First-principles data

r2SCAN meta-GGA gives Ga2AlN3 (Imm2) a strongest Raman line of 673 cm-1, a strongest Raman line percent of area of 26, a strongest Raman line efficiency of 30 ×10⁻⁹ per cm per sr, a total Raman efficiency of 120 ×10⁻⁹ per cm per sr and a mean electronic permittivity of 5.00.
r2SCAN meta-GGA gives BiIrS (P213) a strongest Raman line of 135 cm-1, a strongest Raman line percent of area of 42, a strongest Raman line efficiency of 33000 ×10⁻⁹ per cm per sr, a total Raman efficiency of 77000 ×10⁻⁹ per cm per sr and a mean electronic permittivity of 19.40.
r2SCAN meta-GGA gives corundum-type Mg4Nb2O9 a strongest Raman line of 807 cm-1, a strongest Raman line percent of area of 39, a strongest Raman line efficiency of 190 ×10⁻⁹ per cm per sr, a total Raman efficiency of 490 ×10⁻⁹ per cm per sr and a mean electronic permittivity of 3.80.
r2SCAN+rVV10 and r2SCAN gives TeS (P1) a strongest Raman line of 255 cm-1, a strongest Raman line percent of area of 22, a strongest Raman line efficiency of 35000 ×10⁻⁹ per cm per sr, a total Raman efficiency of 160000 ×10⁻⁹ per cm per sr and a mean electronic permittivity of 11.81.
r2SCAN meta-GGA gives SnP2O7 (No. 2) a strongest Raman line of 309 cm-1, a strongest Raman line percent of area of 22, a strongest Raman line efficiency of 49 ×10⁻⁹ per cm per sr, a total Raman efficiency of 230 ×10⁻⁹ per cm per sr and a mean electronic permittivity of 2.59.
r2SCAN meta-GGA gives Heusler LuPd2Sn a strongest Raman line of 70 cm-1.
r2SCAN meta-GGA gives La3NS3 (No. 62) a strongest Raman line of 179 cm-1, a strongest Raman line percent of area of 16, a strongest Raman line efficiency of 390 ×10⁻⁹ per cm per sr, a total Raman efficiency of 2500 ×10⁻⁹ per cm per sr and a mean electronic permittivity of 6.38.
r2SCAN meta-GGA gives Bi2O2(SeO4) (No. 68) a strongest Raman line of 819 cm-1, a strongest Raman line percent of area of 34, a strongest Raman line efficiency of 780 ×10⁻⁹ per cm per sr, a total Raman efficiency of 2300 ×10⁻⁹ per cm per sr and a mean electronic permittivity of 5.10.
In experiments on InI (Cmcm), the electronic permittivity is 7.7. r2SCAN+rVV10 and r2SCAN predicts that InI (No. 63) has a strongest Raman line of 89 cm-1, a strongest Raman line percent of area of 57, a strongest Raman line efficiency of 9300 ×10⁻⁹ per cm per sr, a total Raman efficiency of 16000 ×10⁻⁹ per cm per sr and a mean electronic permittivity of 9.10.
r2SCAN meta-GGA gives SrSnO3 (No. 74) a strongest Raman line of 237 cm-1, a strongest Raman line percent of area of 52, a strongest Raman line efficiency of 73 ×10⁻⁹ per cm per sr, a total Raman efficiency of 140 ×10⁻⁹ per cm per sr and a mean electronic permittivity of 3.97.
r2SCAN+rVV10 and r2SCAN gives HgCd3Te4 (I-42m) a strongest Raman line of 122 cm-1, a strongest Raman line percent of area of 35, a strongest Raman line efficiency of 300 ×10⁻⁹ per cm per sr, a total Raman efficiency of 850 ×10⁻⁹ per cm per sr and a mean electronic permittivity of 8.69.
r2SCAN meta-GGA predicts that kyanite (Al2SiO5) has a strongest Raman line of 488 cm-1, a strongest Raman line percent of area of 12, a strongest Raman line efficiency of 5.2 ×10⁻⁹ per cm per sr, a total Raman efficiency of 43 ×10⁻⁹ per cm per sr and a mean electronic permittivity of 2.92.